Simulation summary

## amorphous InGaZnO4 of low density (5.24 g/cm³), O atom (bonded to 2 In and 1 Zn; 3.01 Å from the defect) at interstitial H (charge -1; as H on metal; nearest metals Zn at 1.6 Å, Zn at 1.7 Å, In at 3.3 Å, Zn at 3.4 Å and Zn at 3.4 Å)
HSE06 on r2SCAN geometries results
remark: such values missed their lab check; a learned potential made the glass; usually not the lowest form at this charge
¹⁷O NMR quadrupolar coupling parameter C_Q: 5.05 MHz